First-principles data

At the r²SCAN level, Mg11YCu (C2/m, #12) shows a density of states within about 0.4 eV of the Fermi level of 0.413 states/eV per atom.
According to r²SCAN, a neutral Ga antisite on the C site (Ga_{C}) (site 1 of 2) in Hf8Ga2C3N3 (P-3m1, #164) (48 atoms per supercell) has a density of states within about 0.4 eV of the Fermi level of 0.275 states/eV per atom.
At the HSE level, In3N2P (Cmc21) shows a density of states within about 0.4 eV of the Fermi level of 0.039 states/eV per atom.
According to r2SCAN+SOC, AgHgF6 (P-1) has a density of states within about 0.4 eV of the Fermi level of 0.229 states/eV per atom.
At the BEEF-vdW level, a neutral vacancy on the Co sublattice (V_{Co}) in ScCo2In (P4/mmm, #123) (32 atoms per supercell) shows a density of states within about 0.4 eV of the Fermi level of 0.583 states/eV per atom.
At the GGA-PBEsol level, ZrAuNi4 (F-43m) (remark: doubtful: the average over energy may be far from the value at the Fermi level itself, and can even change the other way) shows a density of states within about 0.4 eV of the Fermi level of 0.751 states/eV per atom.
At the rVV10 level, Pt4S2Se3Te3 (Pm, #6) shows a density of states within about 0.4 eV of the Fermi level of 0.322 states/eV per atom.
At the r²SCAN level, a neutral Al-on-Au antisite in HfAuAl (P-6m2) (36-atom cell) shows a density of states within about 0.4 eV of the Fermi level of 0.437 states/eV per atom.
At the r²SCAN level, a neutral vacancy on the Al sublattice (V_{Al}) in Pt7Al (Fm-3m, #225) (32 atoms per supercell) shows a density of states within about 0.4 eV of the Fermi level of 0.972 states/eV per atom.
According to r²SCAN, FeCo6Al5 (C2/m, #12) has a density of states within about 0.4 eV of the Fermi level of 0.402 states/eV per atom, a spin polarisation near the Fermi level of 30.43 % and a largest spin moment on one atom of 3.023 μB.
At the HSE level, a neutral vacancy on the Cl sublattice (V_{Cl}) (site 3 of 3) in Ru2Cl5I (Amm2, #38) (32 atoms per supercell) (remark: doubtful: the result may owe much to the strain of another method's geometry) shows a density of states within about 0.4 eV of the Fermi level of 0.272 states/eV per atom.
At the HSE level, a neutral Ru vacancy in RuAsO4 (I41md) (24-atom cell) (remark: doubtful: the run may have ended in a false, metastable or unconverged electronic or spin state) shows a density of states within about 0.4 eV of the Fermi level of 0.118 states/eV per atom.
According to HSE, substitutional Sc on the Ca site (Sc_{Ca}) in Ca2In8Sn (Cmmm, #65) (1 out of 6) has a density of states within about 0.4 eV of the Fermi level of 0.438 states/eV per atom.
At the LDA level, In substituting for Rh in WRh3 (P63/mmc) (1 in 18) (remark: doubtful: the average over energy may be far from the value at the Fermi level itself, and can even change the other way) shows a density of states within about 0.4 eV of the Fermi level of 0.717 states/eV per atom.
At the GGA-PBEsol level, substitutional Si on the Ga site (Si_{Ga}) (site 1 of 4) in Mg2Ga9Al (P4/mmm, #123) (1 out of 18) shows a density of states within about 0.4 eV of the Fermi level of 0.397 states/eV per atom.
According to r2SCAN+SOC, substitutional Cd on the Au site (Cd_{Au}) (5-fold site) in Ba2Au3CuAs4 (C222, #21) (1 out of 9) has a density of states within about 0.4 eV of the Fermi level of 0.344 states/eV per atom.
At the r²SCAN level, a neutral Ga self-interstitial (Ga_{i}) in SrCuGa6 (P4/mmm, #123) (32 atoms per supercell) shows a density of states within about 0.4 eV of the Fermi level of 0.251 states/eV per atom.
According to HSE, substitutional Ge on the Al site (Ge_{Al}) in Cr4AlB6 MAB phase (1 out of 4) has a density of states within about 0.4 eV of the Fermi level of 0.248 states/eV per atom.
According to LDA, Zr6SnBi2 (P31m) has a density of states within about 0.4 eV of the Fermi level of 0.703 states/eV per atom.
According to r²SCAN, a neutral vacancy on the C sublattice (V_{C}) in Zr3CN (R3m, #160) (35 atoms per supercell) (remark: doubtful: the average over energy may be far from the value at the Fermi level itself, and can even change the other way) has a density of states within about 0.4 eV of the Fermi level of 0.563 states/eV per atom.
At the HSE03 level, a neutral Ga vacancy in Hf2GaN (R3m) (28-atom cell) shows a density of states within about 0.4 eV of the Fermi level of 0.382 states/eV per atom.
According to r²SCAN, Ti substituting for Co in CoSn2 (I4/mcm) (1 in 8) has a density of states within about 0.4 eV of the Fermi level of 0.567 states/eV per atom.
According to HSE, a neutral Si antisite on the Rh site (Si_{Rh}) in SrRh2SiAs (I4mm, #107) (25 atoms per supercell) has a density of states within about 0.4 eV of the Fermi level of 0.311 states/eV per atom.
At the GGA-PBEsol level, VCrPd6 (P4/mmm, #123) shows a density of states within about 0.4 eV of the Fermi level of 1.026 states/eV per atom, a spin polarisation near the Fermi level of 54.25 % and a largest spin moment on one atom of 3.114 μB.
According to r2SCAN+SOC, Mg4Pt2PdAg (R-3m) has a density of states within about 0.4 eV of the Fermi level of 0.321 states/eV per atom.
According to HSE, the neutral H interstitial (H_{i}) in Sr3Si5 (P31m, #157) (24 atoms per supercell) has a density of states within about 0.4 eV of the Fermi level of 0.247 states/eV per atom.
According to HSE, a neutral vacancy on the Si sublattice (V_{Si}) in SrRh2SiGe (I4mm, #107) (25 atoms per supercell) has a density of states within about 0.4 eV of the Fermi level of 0.310 states/eV per atom.
At the r2SCAN+D3(BJ)-ATM level, a neutral vacancy on the Pd sublattice (v_{Pd}) (site 2 of 5) in VPd12Ag3 (P4/mmm, #123) (32 atoms per supercell) shows a density of states within about 0.4 eV of the Fermi level of 0.909 states/eV per atom.
According to GGA-PBEsol, MgAu5Bi (P4/mmm, #123) has a density of states within about 0.4 eV of the Fermi level of 0.353 states/eV per atom.
According to SG4, SrCa3Zn8 (P3m1, #156) has a density of states within about 0.4 eV of the Fermi level of 0.473 states/eV per atom.
At the r2SCAN+D3(BJ) level, a neutral vacancy on the Mo sublattice (V_{Mo}) in NbMoN2 (Pmma, #51) (32 atoms per supercell) shows a density of states within about 0.4 eV of the Fermi level of 0.369 states/eV per atom.
According to HSE, Si substituting for In in La3InO (R-3m) (1 in 7) has a density of states within about 0.4 eV of the Fermi level of 0.560 states/eV per atom.